Calculated properties

polar orthorhombic ZrO2 (space group Pca2_1) with 6.25% of the cations replaced by Ge and 6.25% by Sn, fully relaxed (zero stress), one Zr28Ge2Sn2O64 SQS realization, single ferroelectric domain, Voigt axes 1 ∥ long lattice vector and 3 ∥ P counted from fluorite by r2SCAN (remark: not checked against measurements; the polar phase is strongly distorted) => clamped-film piezoelectric coefficient d33,f along c -8.87 pm/V
o-HfO2 in Pca21, No. 29, point defect In_{Hf}, μ_tot(q = 0) = 1 μB, μ_tot(q = -1) = 0 μB by HISS (remark: the same atoms are lower as another defect; such values missed their lab check) => emission FWHM at 0 K for electron capture in charge state 0 0.54 eV
In replacing Hf near the interface of an amorphous HfO2 layer on amorphous In3GaZn2O8, 0.0 Å into the amorphous In3GaZn2O8 from interface 1, at a site bonded to 6 O, Fermi level at the VBM of amorphous In3GaZn2O8, against tetragonal In and hcp Hf by HISS (remark: one site in one model; a hybrid's energy for a metal is a doubtful reference; not checked against measurements) => formation energy of the +1 charge state 5.82 eV, formation energy of the 0 charge state 7.94 eV, formation energy of the -1 charge state 9.07 eV
clean InN(0001)-(2×2) with In adatoms, reaction N2H4(g) → N2H3* + H* (dissociative adsorption; N2H3 goes to the In rest atom and H to the In adatom) at an adatom and the nearest rest atom (bare In and bare In), A = 1.30 nm² per surface cell by r2SCAN+rVV10 (remark: not checked against measurements; its electronic state is in doubt) => ΔE_rxn from the separated reactants to the product -1.19 eV
o-Hf0.5Zr0.5O2(100) on a-SiO2, O vacancy with added N (charge -1; 0.3 Å into the orthorhombic Hf0.5Zr0.5O2 from the interface; nearest its centre are N at 0.0 Å, Si at 1.6 Å and Hf at 2.0 Å) in a stack by PBEsol on HSE06 geometries (remark: atoms' shifts narrowly missed their lab check; one small model of the interface; the alloy is an ordered stand-in) => defect-induced initial-state O 1s CLS of a single atom at 3.4 Å from the centre of the defect -0.27 eV, defect-induced initial-state O 1s CLS of a single atom at 3.5 Å from the centre of the defect -0.23 eV, defect-induced initial-state O 1s CLS of a single atom at 3.6 Å from the centre of the defect -0.38 eV, defect-induced initial-state Si 2p CLS of a single atom at 3.6 Å from the centre of the defect -0.28 eV
silicon (001) (clean, 2x1 reconstruction), band of the bend of H bonded to Si and Sn (the higher in wavenumber of 2 such; one mode per cell) at the reacting site after the step SnH4(g) → SnH3* + H* (at neighbouring atoms of two dimers in one row (bare Si and bare Ge)), in-plane cell area of 2.4 nm² by rev-vdW-DF2 (remark: the product may have lower forms) => harm. freq. 637 cm^-1
orthorhombic (Pca2_1) Hf0.5Zr0.5O2(001) ferroelectric capacitor with W(110) electrodes at zero bias, 8 cation planes thick, ordered alloy, bcc W strained to fit the film, abrupt single-domain model, polarization counted from cubic fluorite, with Ta in place of all the outermost cations and 1/2 O added for each outermost cation at its top interface by LDA on r2SCAN+rVV10 geometries (remark: not checked against measurements; such voltages were far off in lab checks, mostly with the wrong sign) => internal bias voltage at zero displacement field (top minus bottom electron barrier height) -0.05 V
Ni(CO)3 on the Al-terminated (10-11) surface of Ni2Al3 by optB88-vdW//rev-vdW-DF2 (remark: the same calculation in rev-vdW-DF2 missed its lab check; a bond is so stretched that an adsorbate may be little more than its pieces; some starts fell apart, so it may be short-lived) => formation energy w.r.t. Ni(s) + CH4(g) + H2O(g) + H2(g) 3.63 eV
In-Ga-Zn oxide (amorphous, 1:4:1 metal atomic ratio), O atom (bonded to 1 In and 3 Ga; 3.20 Å from the defect) at interstitial H (charge -1; as a hydroxyl; nearest metals Ga at 2.4 Å, Ga at 2.7 Å, In at 2.8 Å, In at 3.0 Å and Ga at 3.1 Å) by LAK on r2SCAN geometries (remark: such values missed their lab check; a learned potential made the glass; metals trap two of the electrons, and in HSE06 such forms are almost never as stable as charge +1) => ¹⁷O C_Q 2.55 MHz
Ga-Zn-O in the amorphous phase (Ga:Zn at. ratio 1:5), O atom (bonded to 1 Ga and 2 Zn; 2.95 Å from the defect) at an O vacancy holding one H (charge +1; as H on metal; the missing O was bonded to 1 Ga and 3 Zn; nearest metals Ga at 1.8 Å, Zn at 2.1 Å, Zn at 2.6 Å, Zn at 2.8 Å and Ga at 3.2 Å) by LAK on r2SCAN geometries (remark: such values missed their lab check; a learned potential made the glass) => ¹⁷O C_Q 4.60 MHz
SiO2(101) (α-cristobalite, 4.9 single silanols/nm²), reaction O-Sc(C5H5)2* + H2O → O-Sc(C5H5)(OH)* + CpH (co-reactant's ligand exchange; following O-H* + ScCp3 → O-Sc(C5H5)2* + CpH; the grafted Sc is bonded to one O and one OH of the surface), in-plane supercell area of 1.63 nm² by r2SCAN+rVV10 (remark: not checked against measurements; includes a rearrangement of the surface) => ΔE_ads of the pre-reaction complex (negative when bound) -1.12 eV
a-InGaZnO4 (6.9 OH/nm²), band of the symmetric Si-O stretch of O bonded to Ga and Si (mixed with the Ga-O stretch of O bonded to Ga and Si; one mode per cell) at the reacting site after the step O-H* + O-SiH2(NHtBu)* → (O)2SiH2* + tBuNH2 (earlier: SiH2(NHtBu)2 binds at O-H and loses NHtBu as tBuNH2), in-plane cell area of 1.2 nm² by r2SCAN+rVV10 (remark: one small patch, and a learned potential made the glass; the product may have lower forms) => mean length of the bonds involved in the stretch 1.628 angstrom, k∥ (Cartesian, interatomic, along the bond) 26.5 eV/Å², weight of the assigned motion in the band 57 %